Simulation summary

With r²SCAN+rVV10 with HSE06 band edges, we obtain for Fm-3m CaF2(111) on P-31m CaSb2O6(11-20) a band offset VBM(CaF<sub>2</sub>) − VBM(CaSb<sub>2</sub>O<sub>6</sub>) of -1.97 eV and a band offset CBM(CaF<sub>2</sub>) − CBM(CaSb<sub>2</sub>O<sub>6</sub>) of 2.72 eV.

Calculations on Zr(10-10) on top of Fe<sub>3</sub>Al<sub>2</sub>Si<sub>3</sub>(001) with r²SCAN+rVV10 (remark: this method failed a lab check: work of separation) yield a work of separation (WoS) of 4.14 J/m^2.

With r²SCAN with HSE06's opening, we obtain for amorphous SiO<sub>2</sub>/largely crystalline HfO<sub>2</sub> with a mixed oxide layer of 75% P and 25% Ti (remark: a learned potential made the glass) a theoretical slab band gap of 4.055 eV.

Calculations on BaSi on Si(100), with Sb segregation with r²SCAN yield an interface energy of 0.23 J/m^2.

Calculations on Si<sub>2</sub>N<sub>2</sub>O(100) covered by WC(11-20) with r²SCAN+rVV10 with HSE06 band edges (remark: this method failed a lab check: a barrier's change between two metals on one substrate) yield an n-type Schottky barrier height of 3.97 eV and a p-type Schottky barrier height of 2.69 eV.

With r²SCAN, we obtain for Cl interstitial at the NiGe(001)/Ge(001) interface (1.03×10¹⁴/cm²) (remark: another sort of site lies lower; the Fermi level reaches a band edge; an idealized interface; this method failed its lab check) an n-type SBH of 0.39 eV and a valence-band Schottky barrier of -0.04 eV.

Calculations on LaIr<sub>2</sub> on c-BN(001) with r²SCAN with HSE06 band edges (remark: this method failed its lab check) yield an n-type Schottky barrier height of 3.22 eV and a p-type Schottky barrier height of 2.56 eV.

Calculations on Ti(10-10) on top of cubic GeTe(100) with r²SCAN+rVV10 (remark: this method failed a lab check: work of separation) yield a work of separation (WoS) of 3.35 J/m^2.